Calculations on a neutral Pd antisite on the Zn site in ZnPdIr2Sc4 (R-3m, No. 166) (pure-element reservoirs, 32-atom supercell) with r2SCAN (remark: doubtful) yield a formation energy of -1.01 eV.
With PET-OMat-S (machine-learned potential), we obtain for a neutral vacant Se site (next to 2 Hf and 1 V) in a sheet of V2TiHfSe8 (pure-element reservoirs, 36-atom supercell) a formation energy of 1.54 eV.
Calculations on a neutral vacant Al site (next to 4 Sb) in Al3Ga5As2Sb6 (Pm, No. 6) (pure-element reservoirs, 32-atom supercell) with r2SCAN (remark: doubtful) yield a formation energy of 2.41 eV.
Calculations on a neutral O self-interstitial in CuBa4NaC2O10 (I-42m, No. 121) (pure-element reservoirs, 36-atom supercell) with r2SCAN yield a formation energy of 1.05 eV.